Ru4O3F9 (P1) by DFT (r2SCAN) -> hole effective mass m_h* at 3° to the [1−10] axis 9.4 m₀, hole effective mass m_h* at 9° to the [110] axis 30 m₀
normal spinel Mg2SnO4 by hybrid DFT (HSE06) -> computed band gap 3.77 eV
triclinic C17H13ClN2O (P-1, no. 2) by r2SCAN+rVV10 -> ΔE_f -0.03 eV/atom
cubic spinel ZnIn2O4 by DFT (r2SCAN) -> average Bader charge of Zn 1.34 e, average Bader charge of In 1.92 e, average Bader charge of O -1.30 e